| crystal | symmetry | system | theory | result |
|---|---|---|---|---|
| Mg2CdZnO4(11-20) surface | R-3m | slab thickness = 6.1 Å | PBE+D3(BJ) | theoretical minimum direct energy gap 0.636 eV |
| InAl2Sb3(100) surface | Imm2 | slab thickness = 8.9 Å | PBEsol | electron affinity χ 4.09 eV |
| SnSi5C3Ge3 | Cm | P_Ge (site 2 of 3), x_P = 16.7% | PBE | density of electronic states g(E) within roughly 0.4 eV on either side of the Fermi level 0.183 states/eV per atom |
| boron nitride | - | O_N in a sheet, 1 of 16 replaced | PBE | vacuum work function 1.34 eV |